Simulation summary

a-InGaZnO$_4$ model prepared by cooling at 3 K/ps, O atom (bonded to 2 In and 1 Ga; 3.13 Å from the defect) at an O vacancy (charge 0; the missing O was bonded to 1 Ga and 3 Zn; nearest metals Ga at 1.6 Å, Zn at 1.8 Å, Zn at 1.8 Å, Zn at 3.1 Å and Ga at 3.4 Å) | HSE06 on r2SCAN geometries (remark: such values missed their lab check; a learned potential made the glass) | C_Q(¹⁷O): 4.15 MHz